ωB97M-V//r²SCAN+rVV10 predicts that CF3 adsorbate on non-crystalline SiO2 with an areal density of 4.1 OH groups per nm² (molecularly adsorbed at 0.69 per nm²) (remark: the same calculation in r2SCAN+rVV10 missed its lab check; one small patch, and a learned potential made the glass; the surface is metastable, as it has a lower form; at best metastable, as a reacted form is lower in r2SCAN+rVV10) has an E_ads (negative for stable adsorption) of -0.34 eV.